Task: estimate the PBEsol result for V2O (P-3m1).
Answer: lowest optical phonon at the zone centre (negative if imaginary) 98.49 cm⁻¹

Q: What does LDA give for SnSb2Te4 (R-3m, No. 166)?
A: The lowest optical phonon at the zone centre (negative if imaginary) is 38.57 cm⁻¹.

Task: estimate the MACE-MPA-0 (machine-learned potential) result for Ba2TlAlO5 (Imma, No. 74).
Answer: lowest optical phonon at the zone centre (negative if imaginary) -68.73 cm⁻¹

Task: estimate the r2SCAN result for Ca2Rh3As (R-3m, No. 166) (-1% biaxial strain in the (0001) plane).
Answer: lowest optical phonon at the zone centre (negative if imaginary) 96.42 cm⁻¹

Task: estimate the GFN1-xTB (tight binding) result for InGa3N4 (Pmm2).
Answer: lowest optical phonon at the zone centre (negative if imaginary) 81.94 cm⁻¹

Q: What does PBEsol give for Ag2B2SeTe3 (C2, No. 5) (+1.5% biaxial strain in the (001) plane)?
A: The lowest optical phonon at the zone centre (negative if imaginary) is 25.66 cm⁻¹.

Q: What does r2SCAN give for CdB2O4 (Cccm, No. 66) (+1.6% uniaxial strain along [100])?
A: The lowest optical phonon at the zone centre (negative if imaginary) is 47.77 cm⁻¹, the mean electronic relative permittivity is 3.260 and the long-wavelength refractive index (mean over directions) is 1.806.

Q: What does SevenNet-l3i5 (machine-learned potential) give for GaAl3Sb3As (Pmm2) (-0.75% biaxial strain in the (100) plane)?
A: The lowest optical phonon at the zone centre (negative if imaginary) is 56.43 cm⁻¹.

Task: estimate the SevenNet-0 (machine-learned potential) result for RhPt2Cu (Pmmm, No. 47).
Answer: lowest optical phonon at the zone centre (negative if imaginary) 65.35 cm⁻¹

Q: What does r2SCAN give for Cu2SiSe2Te (Imm2, No. 44)?
A: The lowest optical phonon at the zone centre (negative if imaginary) is 55.30 cm⁻¹, the mean lattice thermal conductivity at 300 K is 6.169 W/(m K) and the mean lattice thermal conductivity at 300 K with a single isotope of each element is 6.273 W/(m K).

Q: What does HSE06+D3(BJ) give for Mo3HfS7Te (P3m1, No. 156)?
A: The lowest optical phonon at the zone centre (negative if imaginary) is 21.62 cm⁻¹.

Q: What does PBEsol give for YTi3Al8 (R3m, No. 160)?
A: The lowest optical phonon at the zone centre (negative if imaginary) is 112.3 cm⁻¹.

Q: What does HSE06 give for Na4H2O2BrCl (Pm, No. 6) (-3% uniaxial strain along [010])?
A: The lowest optical phonon at the zone centre (negative if imaginary) is 67.18 cm⁻¹.

Q: What does r2SCAN give for Ti2Si3C5 (R3m)?
A: The lowest optical phonon at the zone centre (negative if imaginary) is 85.62 cm⁻¹, the mean lattice thermal conductivity at 300 K is 95.32 W/(m K), the lattice thermal conductivity across the c axis at 300 K is 127.2 W/(m K) and the mean lattice thermal conductivity at 300 K with a single isotope of each element is 106.0 W/(m K).

Q: What does PBEsol give for WPdPt (Cmcm, No. 63) (+3.6% biaxial strain in the (100) plane, other dimensions held)?
A: The lowest optical phonon at the zone centre (negative if imaginary) is 70.17 cm⁻¹.

Q: What does PBEsol give for Na2NiZnO4 (P2/m, No. 10) (-2.4% uniaxial strain along [100])?
A: The lowest optical phonon at the zone centre (negative if imaginary) is 149.5 cm⁻¹.

Task: estimate the r2SCAN result for Na2LiGaF6 (Fm-3m).
Answer: lowest optical phonon at the zone centre (negative if imaginary) -126.0 cm⁻¹, mean electronic relative permittivity 1.976, long-wavelength refractive index (mean over directions) 1.406 and birefringence (extraordinary less ordinary index) 0.000

Q: What does PET-OMat-S (machine-learned potential) give for TiCoIrAl (Pmmm, No. 47)?
A: The lowest optical phonon at the zone centre (negative if imaginary) is 137.5 cm⁻¹.

Task: estimate the PBEsol result for Cs2FBr (R-3m, No. 166).
Answer: lowest optical phonon at the zone centre (negative if imaginary) 46.37 cm⁻¹

Q: What does PET-MAD-S 1.6+D3(BJ) (machine-learned potential) give for LiClF2 (C2/m, No. 12)?
A: The lowest optical phonon at the zone centre (negative if imaginary) is 124.1 cm⁻¹.

Task: estimate the PET-OMat-S (machine-learned potential) result for Ba3FeBi2O9 (P-3m1, No. 164) (at 6 GPa).
Answer: lowest optical phonon at the zone centre (negative if imaginary) 54.07 cm⁻¹

Task: estimate the BEEF-vdW result for HfZrGa (P63/mmc).
Answer: lowest optical phonon at the zone centre (negative if imaginary) 65.72 cm⁻¹

Q: What does r2SCAN give for CaYNi2 (P4/mmm, No. 123) (on the lattice of CaYPt2)?
A: The lowest optical phonon at the zone centre (negative if imaginary) is 76.20 cm⁻¹.

Q: What does CAM-B3LYP give for YGe2NbO8 (I-4, No. 82)?
A: The lowest optical phonon at the zone centre (negative if imaginary) is 162.5 cm⁻¹.

Q: What does PBEsol give for Li3TaO4 (C2/m, No. 12)?
A: The lowest optical phonon at the zone centre (negative if imaginary) is 102.0 cm⁻¹, the mean electronic relative permittivity is 4.018 and the long-wavelength refractive index (mean over directions) is 2.004.

Task: estimate the PET-MAD-S 1.6 (machine-learned potential) result for ZrNb2CN2 (I4mm).
Answer: lowest optical phonon at the zone centre (negative if imaginary) 134.2 cm⁻¹

Q: What does PET-MAD-S 1.6 (machine-learned potential) give for Hf2CSe (R-3m, No. 166)?
A: The lowest optical phonon at the zone centre (negative if imaginary) is 127.0 cm⁻¹.

Q: What does HSE06 give for LaYP2 (P4/mmm)?
A: The lowest optical phonon at the zone centre (negative if imaginary) is 101.7 cm⁻¹.

Task: estimate the MACE-MPA-0 (machine-learned potential) result for Cu3Ir4Ga2 (P-3m1, No. 164).
Answer: lowest optical phonon at the zone centre (negative if imaginary) 71.48 cm⁻¹

Task: estimate the EAM (force field) result for Ta3W2 (R-3m, No. 166).
Answer: lowest optical phonon at the zone centre (negative if imaginary) 120.4 cm⁻¹

Task: estimate the SevenNet-l3i5+D3(BJ) (machine-learned potential) result for Be3Hg2ZnS6 (P3m1, No. 156).
Answer: lowest optical phonon at the zone centre (negative if imaginary) 16.45 cm⁻¹

Task: estimate the rVV10 result for IrSF (P3m1, No. 156) (at 2 GPa).
Answer: lowest optical phonon at the zone centre (negative if imaginary) 232.5 cm⁻¹